DFT results

Compound  Symmetry  Method  Result
C6H16Cl2GeP2  C2/c  r2SCAN+rVV10  number of electrons in occupied 4s states per Ge atom 1.8; VBM-referenced center of mass of the occupied Ge 4s partial DOS -5.63 eV; number of electrons in occupied 4p states per Ge atom 2.1; number of electrons in occupied 2p states per C atom 3.5; number of electrons in occupied 3p states per P atom 2.8; number of electrons in occupied 1s states per H atom 0.6
Ca4La2O2Sb3  I4/mmm  r2SCAN+rVV10  number of electrons in occupied 5p states per Sb atom 4.5; Sb 5p-band center vs. EF (occupied states) -2.73 eV; number of electrons in occupied 2p states per O atom 5.2; O 2p-band center vs. EF (occupied states) -5.01 eV